DFT results

Au2Hf2N [P-3m1]; r²SCAN; bulk modulus: 162 GPa
Mg2RuCl6 [R-3]; r2SCAN+rVV10; volume: 21.1 Å³/atom
Ta3NaN4 [P6_3/mmc]; r²SCAN; shear modulus: 94 GPa; Young's modulus: 243 GPa
Al23O7 [P3m1]; r2SCAN+rVV10; net magnetic moment: 0.00 μB/atom